AlB2-type TaB$_2$ [P6/mmm, No. 191] by r2SCAN => mean on site force constant (Ta) 230 N/m, mean on site force constant (B) 255 N/m
Li$_8$SiO$_6$ [P6$_3$cm, No. 185] by r2SCAN => mean on site force constant (Li) 92 N/m, mean on site force constant (Si) 747 N/m, mean on site force constant (O) 237 N/m